- amorphous Al2O3 with 7.2 HCl nm⁻² adsorbed on the clean surface, 1.11 nm² cell: r²SCAN+rVV10 (remark: a rebuilt layer, which a real surface needn't reach; from a provisional projection; one patch of a glass that a learned potential made) average Al-O back-bond ICOHP before surface modification (bonds that stay intact, surface Al that receives 1 added Cl) -5.72 eV, post-modification mean ICOHP of surviving back bonds to O at surface Al bonded to 1 added Cl -5.13 eV
- initially bare a-InGaZnO4 after replacement of 6.0 O/nm² with Br (2 Br per O replaced), 1.16 nm² cell: r²SCAN+rVV10 (remark: a rebuilt layer, which a real surface needn't reach; from a provisional projection; one patch of a glass that a learned potential made) mean pre-modification ICOHP of the unbroken back bonds to O for a lifted surface Ga atom that binds 2 added Br -7.53 eV, average ICOHP of the intact Ga–O back bonds after modification for a lifted surface Ga atom bonded to 2 added Br -6.40 eV
- hydroxylated (001)-oriented monoclinic HfO2 with 7.6 bridging OH nm⁻², plus 0.9 adsorbed HF nm⁻², 1.05 nm² cell: r²SCAN+rVV10 (remark: from a provisional projection) average Hf-O back-bond ICOHP before surface modification (bonds that stay intact, surface Hf that receives 1 added F) -5.05 eV, post-modification mean ICOHP of surviving back bonds to O at surface Hf bonded to 1 added F -4.33 eV
- structurally rearranged fluorine-bearing amorphous SiO2 that has adsorbed 5.5 HF molecules per square nanometer, 1.45 nm² cell: r²SCAN+rVV10 (remark: a rebuilt layer, which a real surface needn't reach; from a provisional projection; one patch of a glass that a learned potential made) mean pre-modification ICOHP of the unbroken back bonds to O for a lifted surface Si atom that binds 2 added F -9.09 eV, average ICOHP of the intact Si–O back bonds after modification for a lifted surface Si atom bonded to 2 added F -9.36 eV